DFT results

- bare W(100), one impact of a neutral 25 eV He atom, incident along the normal, on a line that passes 0.81 Å from W at the top and 1.67 Å from W 1.5 Å below the top, slab at 0 K, depths below the host's highest atom, negative above it: r2SCAN molecular dynamics (remark: one trajectory, not a mean) potential energy change at 12.5 fs 3.56 eV, potential energy change at 14.6 fs 5.34 eV, potential energy change at 22.4 fs 11.74 eV, potential energy change at 27.5 fs 21.65 eV, potential energy change at 30.2 fs 11.78 eV, potential energy change at 41.2 fs 2.04 eV
- the aqueous cleavage of the Si-N bond of Si(OH)F2-NHSiH3 (a cluster model of silicon nitride) by HF2⁻, 3 further explicit waters, etchant at 1 mol/L, associative path: r2SCAN-D4/SMD//B3LYP-D4 (remark: this method missed its lab check; the change with temperature is unreliable; ωB97M-V's Si-N barriers are far below those from measured etch rates) log10 of the Eyring rate constant per bond (s⁻¹) at 80 °C and 1 M etchant 9.1
- second transition state in the aqueous cleavage of the Si-O bond of Si(OH)2-O in the ring Si(OH)2O(Si(OH)2O)2 (a cluster model of strained SiO2) by F⁻, 3 further explicit waters, etchant at 1 mol/L, associative path; at this point: Si-O breaks: B3LYP-D4/C-PCM interatomic distance r(Si-O) for the bond to the departing group 2.298 Å, imag. freq. (abs. value) 194 1/cm
- gas-phase reaction [Mg(SiH3)2]2 → 2 Mg(SiH3)2: a collision-limit estimate on ωB97M-V//PBE0-D3(BJ) (remark: not checked against measurements) common logarithm of an upper bound on the high-pressure-limit rate constant in s⁻¹ at 200 °C 9.0, common logarithm of an upper bound on the high-pressure-limit rate constant in s⁻¹ at 300 °C 10.7, common logarithm of an upper bound on the high-pressure-limit rate constant in s⁻¹ at 400 °C 11.9
- calcium- and zirconium-codoped wurtzite GaN, with 8.33% and 8.33% of cation sites occupied, respectively, stress-free, one Ga40Ca4Zr4N48 SQS, homogeneous ferroelectric reversal along the path through the layered-hexagonal nonpolar reference: r2SCAN+rVV10 anion switching displacement relative to the cations (mean) 1.234 Å, mean effective charge of an anion over its switching displacement -3.00 e
- gas-phase silylation reaction SiCl4 + Si2H6 → SiH3SiCl3 + SiH3Cl: transition-state theory with Eckart tunneling on ωB97M-V//ωB97X-D3(BJ) (remark: not checked against measurements) log10 of the reaction efficiency k/k_coll at 100 °C in the high-pressure limit -41.6, log10 of the reaction efficiency k/k_coll at 200 °C in the high-pressure limit -33.9, log10 of the reaction efficiency k/k_coll at 300 °C in the high-pressure limit -28.8, log10 of the reaction efficiency k/k_coll at 400 °C in the high-pressure limit -25.1
- the reaction Rh(acac)* → Rh* + acac* on Rh(111), acac: acetylacetonate: harmonic transition-state theory on rev-vdW-DF2 (remark: this method missed its lab check on barriers; the saddle has no imaginary mode on a rigid slab) base-10 logarithm of the forward reaction rate constant in s⁻¹ at 200 °C 6.4, base-10 logarithm of the forward reaction rate constant in s⁻¹ at 300 °C 7.4, base-10 logarithm of the forward reaction rate constant in s⁻¹ at 400 °C 8.1, log10 of the reverse rate coefficient in s⁻¹ per surface site at 300 °C, for unit coverages of the reacting species 9.7
- overlayer of SiH on Si-terminated C49-TiSi2(021) (a < c < b setting), A = 1.36 nm²: rev-vdW-DF2 φ (coverage 11.8 nm⁻²) 4.34 eV, average QTAIM (Bader) charge per adsorbate at 11.8 nm⁻² -0.09 e, φ (coverage 12.5 nm⁻²) 4.43 eV, average QTAIM (Bader) charge per adsorbate at 12.5 nm⁻² -0.08 e